Simulation summary

compound  symmetry  theory  remark  result
C13H8Cl2N6O2  P-1  r2SCAN+rVV10 shifted to the HSE06 gap  -  calculated absorption onset relative to the band gap 0.03 eV; photon energy hν at the 10 per micron onset of direct absorption 2.71 eV; 589 nm absorption coefficient due to k-conserving transitions 0.00 per μm; ideal PCE at 0.5 μm absorber thickness (direct transitions only) 7.5 %
tetragonal SrMn₂As₂  #139  r2SCAN shifted to the HSE06 gap  -  calculated absorption onset relative to the band gap 0.34 eV; photon energy hν at the 10 per micron onset of direct absorption 1.70 eV; 589 nm absorption coefficient due to k-conserving transitions 18 per μm; ideal PCE at 0.5 μm absorber thickness (direct transitions only) 22.9 %
tetragonal K₂Ag₂TiS₄  #132  r2SCAN+rVV10 shifted to the HSE06 gap  -  calculated absorption onset relative to the band gap 0.49 eV; photon energy hν at the 10 per micron onset of direct absorption 3.46 eV; 589 nm absorption coefficient due to k-conserving transitions 0.00 per μm; ideal PCE at 0.5 μm absorber thickness (direct transitions only) 5.8 %
orthorhombic Sr₃Mo₂N₆  #44  r2SCAN shifted to the HSE06 gap  -  calculated absorption onset relative to the band gap 0.37 eV; photon energy hν at the 10 per micron onset of direct absorption 2.90 eV; 589 nm absorption coefficient due to k-conserving transitions 0.00 per μm; ideal PCE at 0.5 μm absorber thickness (direct transitions only) 12.4 %
trigonal Na₂CdTeS  #156  r2SCAN+rVV10 shifted to the HSE06 gap  -  calculated absorption onset relative to the band gap 0.03 eV; photon energy hν at the 10 per micron onset of direct absorption 3.17 eV; 589 nm absorption coefficient due to k-conserving transitions 0.00 per μm; ideal PCE at 0.5 μm absorber thickness (direct transitions only) 16.1 %
orthorhombic Sr₃BCNCl₂  #62  r2SCAN shifted to the HSE06 gap  -  calculated absorption onset relative to the band gap 0.18 eV; photon energy hν at the 10 per micron onset of direct absorption 3.51 eV; 589 nm absorption coefficient due to k-conserving transitions 0.00 per μm; ideal PCE at 0.5 μm absorber thickness (direct transitions only) 5.6 %
monoclinic Tl₃TbBi₂S₆  #12  r2SCAN+rVV10 shifted to the HSE06 gap  4f levels left out  calculated absorption onset relative to the band gap 0.62 eV; photon energy hν at the 10 per micron onset of direct absorption 2.55 eV; 589 nm absorption coefficient due to k-conserving transitions 0.53 per μm; ideal PCE at 0.5 μm absorber thickness (direct transitions only) 13.3 %
trigonal La₆Ge₃S₁₄  #143  r2SCAN shifted to the HSE06 gap  -  calculated absorption onset relative to the band gap 0.31 eV; photon energy hν at the 10 per micron onset of direct absorption 3.06 eV; 589 nm absorption coefficient due to k-conserving transitions 0.00 per μm; ideal PCE at 0.5 μm absorber thickness (direct transitions only) 13.7 %
RbCrP2Se7  C2  r2SCAN+rVV10 shifted to the HSE06 gap  -  calculated absorption onset relative to the band gap 0.12 eV; photon energy hν at the 10 per micron onset of direct absorption 2.71 eV; 589 nm absorption coefficient due to k-conserving transitions 0.00 per μm; ideal PCE at 0.5 μm absorber thickness (direct transitions only) 12.8 %
monoclinic Cs₂KNbBr₆  #12  r2SCAN+rVV10 shifted to the HSE06 gap  -  calculated absorption onset relative to the band gap 0.19 eV; photon energy hν at the 10 per micron onset of direct absorption 4.42 eV; 589 nm absorption coefficient due to k-conserving transitions 0.00 per μm; ideal PCE at 0.5 μm absorber thickness (direct transitions only) 7.3 %
monoclinic NiP₂O₇  #4  r2SCAN+U shifted to the HSE06 gap  -  calculated absorption onset relative to the band gap 0.04 eV; photon energy hν at the 10 per micron onset of direct absorption 2.27 eV; 589 nm absorption coefficient due to k-conserving transitions 2.1 per μm; ideal PCE at 0.5 μm absorber thickness (direct transitions only) 20.7 %
CsPdI2Br6  C2  r2SCAN+rVV10 shifted to the HSE06 gap  -  calculated absorption onset relative to the band gap 0.06 eV; photon energy hν at the 10 per micron onset of direct absorption 1.76 eV; 589 nm absorption coefficient due to k-conserving transitions 19 per μm; ideal PCE at 0.5 μm absorber thickness (direct transitions only) 30.8 %
monoclinic NaPbAuS₂  #13  r2SCAN+rVV10 shifted to the HSE06 gap  -  calculated absorption onset relative to the band gap 1.24 eV; photon energy hν at the 10 per micron onset of direct absorption 3.17 eV; 589 nm absorption coefficient due to k-conserving transitions 0.00 per μm; ideal PCE at 0.5 μm absorber thickness (direct transitions only) 5.0 %
monoclinic Ag₂CdSiSe₂S₂  #5  r2SCAN shifted to the HSE06 gap  -  calculated absorption onset relative to the band gap 0.19 eV; photon energy hν at the 10 per micron onset of direct absorption 3.23 eV; 589 nm absorption coefficient due to k-conserving transitions 2.1 per μm; ideal PCE at 0.5 μm absorber thickness (direct transitions only) 20.7 %
K2MnHfSe4  P2/m  r2SCAN+rVV10 shifted to the HSE06 gap  -  calculated absorption onset relative to the band gap 0.13 eV; photon energy hν at the 10 per micron onset of direct absorption 2.38 eV; 589 nm absorption coefficient due to k-conserving transitions 0.91 per μm; ideal PCE at 0.5 μm absorber thickness (direct transitions only) 18.3 %
rhombohedral CsScTeSe  #160  r2SCAN+rVV10 shifted to the HSE06 gap  -  calculated absorption onset relative to the band gap 0.61 eV; photon energy hν at the 10 per micron onset of direct absorption 2.30 eV; 589 nm absorption coefficient due to k-conserving transitions 0.00 per μm; ideal PCE at 0.5 μm absorber thickness (direct transitions only) 12.7 %
Cs2TiI5Br  I4mm  r2SCAN+rVV10 shifted to the HSE06 gap  -  calculated absorption onset relative to the band gap 0.13 eV; photon energy hν at the 10 per micron onset of direct absorption 2.18 eV; 589 nm absorption coefficient due to k-conserving transitions 6.5 per μm; ideal PCE at 0.5 μm absorber thickness (direct transitions only) 23.9 %
orthorhombic LiHf₂N₃  #63  r2SCAN shifted to the HSE06 gap  -  calculated absorption onset relative to the band gap 0.03 eV; photon energy hν at the 10 per micron onset of direct absorption 3.88 eV; 589 nm absorption coefficient due to k-conserving transitions 6.9 per μm; ideal PCE at 0.5 μm absorber thickness (direct transitions only) 29.8 %
monoclinic Sr₂LuRuO₆  #14  r2SCAN shifted to the HSE06 gap  -  calculated absorption onset relative to the band gap 0.54 eV; photon energy hν at the 10 per micron onset of direct absorption 3.03 eV; 589 nm absorption coefficient due to k-conserving transitions 0.00 per μm; ideal PCE at 0.5 μm absorber thickness (direct transitions only) 6.3 %
orthorhombic RbPaVO₄  #74  r2SCAN+U shifted to the HSE06 gap  -  calculated absorption onset relative to the band gap 0.10 eV; photon energy hν at the 10 per micron onset of direct absorption 4.87 eV; 589 nm absorption coefficient due to k-conserving transitions 0.00 per μm; ideal PCE at 0.5 μm absorber thickness (direct transitions only) 7.9 %
Bi6AtO12  R-3  r2SCAN+rVV10 shifted to the HSE06 gap  -  calculated absorption onset relative to the band gap 0.32 eV; photon energy hν at the 10 per micron onset of direct absorption 1.66 eV; 589 nm absorption coefficient due to k-conserving transitions 8.5 per μm; ideal PCE at 0.5 μm absorber thickness (direct transitions only) 21.3 %
monoclinic NiPu₂O₈  #12  r2SCAN shifted to the HSE06 gap  -  calculated absorption onset relative to the band gap 0.25 eV; photon energy hν at the 10 per micron onset of direct absorption 2.59 eV; 589 nm absorption coefficient due to k-conserving transitions 0.00 per μm; ideal PCE at 0.5 μm absorber thickness (direct transitions only) 11.2 %
monoclinic CrAt₂  #12  r2SCAN+rVV10 shifted to the HSE06 gap  -  calculated absorption onset relative to the band gap 0.17 eV; photon energy hν at the 10 per micron onset of direct absorption 2.15 eV; ideal PCE at 0.5 μm absorber thickness (direct transitions only) 18.4 %
orthorhombic SrCe₂ZnN₄  #63  r2SCAN shifted to the HSE06 gap  -  calculated absorption onset relative to the band gap 0.26 eV; photon energy hν at the 10 per micron onset of direct absorption 2.87 eV; 589 nm absorption coefficient due to k-conserving transitions 0.00 per μm; ideal PCE at 0.5 μm absorber thickness (direct transitions only) 10.5 %
NaAcPdO3  Immm  r2SCAN shifted to the HSE06 gap  -  calculated absorption onset relative to the band gap 0.98 eV; photon energy hν at the 10 per micron onset of direct absorption 3.08 eV; 589 nm absorption coefficient due to k-conserving transitions 0.00 per μm; ideal PCE at 0.5 μm absorber thickness (direct transitions only) 6.1 %
orthorhombic YCuMnTe₃  #63  r2SCAN+rVV10 shifted to the HSE06 gap  -  calculated absorption onset relative to the band gap 0.05 eV; photon energy hν at the 10 per micron onset of direct absorption 2.09 eV; 589 nm absorption coefficient due to k-conserving transitions 11 per μm; ideal PCE at 0.5 μm absorber thickness (direct transitions only) 23.5 %
LiSr2TcO6  P21/c  r2SCAN shifted to the HSE06 gap  -  calculated absorption onset relative to the band gap 0.30 eV; photon energy hν at the 10 per micron onset of direct absorption 2.85 eV; 589 nm absorption coefficient due to k-conserving transitions 0.00 per μm; ideal PCE at 0.5 μm absorber thickness (direct transitions only) 10.5 %
monoclinic Na₂Tl₂PtO₆  #12  r2SCAN shifted to the HSE06 gap  -  calculated absorption onset relative to the band gap 0.61 eV; photon energy hν at the 10 per micron onset of direct absorption 3.36 eV; 589 nm absorption coefficient due to k-conserving transitions 0.00 per μm; ideal PCE at 0.5 μm absorber thickness (direct transitions only) 5.6 %
RbCd4P3  R-3m  r2SCAN+rVV10 shifted to the HSE06 gap  -  calculated absorption onset relative to the band gap 0.05 eV; photon energy hν at the 10 per micron onset of direct absorption 2.08 eV; 589 nm absorption coefficient due to k-conserving transitions 12 per μm; ideal PCE at 0.5 μm absorber thickness (direct transitions only) 16.3 %
monoclinic AgSeO₄  #15  r2SCAN shifted to the HSE06 gap  -  calculated absorption onset relative to the band gap 1.06 eV; photon energy hν at the 10 per micron onset of direct absorption 3.19 eV; 589 nm absorption coefficient due to k-conserving transitions 0.00 per μm; ideal PCE at 0.5 μm absorber thickness (direct transitions only) 2.9 %
tetragonal TbBi₂O₄Br  #123  r2SCAN shifted to the HSE06 gap  4f levels left out  calculated absorption onset relative to the band gap 0.79 eV; photon energy hν at the 10 per micron onset of direct absorption 4.29 eV; 589 nm absorption coefficient due to k-conserving transitions 0.00 per μm; ideal PCE at 0.5 μm absorber thickness (direct transitions only) 3.3 %
monoclinic Sr₂GdWO₆  #12  r2SCAN+U shifted to the HSE06 gap  -  calculated absorption onset relative to the band gap 1.44 eV; photon energy hν at the 10 per micron onset of direct absorption 3.99 eV; 589 nm absorption coefficient due to k-conserving transitions 0.33 per μm; ideal PCE at 0.5 μm absorber thickness (direct transitions only) 9.2 %